{"formula": "Cd3MnTe4", "sg": "Pmm2", "case": "+4.5% biaxial strain in the (001) plane, other dimensions held", "xc": "PBEsol", "hole effective mass (harmonic mean over directions) [m₀]": 0.227, "largest local magnetic moment (spin contribution) [μ_B]": 4.243, "strain-induced change in total energy [meV/atom]": 33.44, "average in-plane stress (tensile positive) [GPa]": 3.295}